First-principles data

a (110)-oriented monoclinic Mn3Fe4 surface (C2/m, #12) (7.6 Å film) was studied in HISS, where its largest atomic spin magnetic moment equals 3.774 μB.
rhombohedral LuBiO2 (R-3m, #166) was studied in r²SCAN, where its density of electronic states g(E) within roughly 0.2 eV on either side of the Fermi level equals 0.113 states/eV per atom.
Within rVV10, a 2D sheet of monoclinic SnHfSe3 (P2_1/m, #11) (1 layer) is found to have an enthalpy of formation of -0.82 eV per atom.
a (001)-oriented cubic SiN2 surface (Pa-3, #205) (11.1 Å film) was studied in TASK, where its fraction of incident light absorbed by the unsupported film at 589 nm equals 0.000 % and its fraction of incident light absorbed by the unsupported film at 193 nm equals 2.813 %.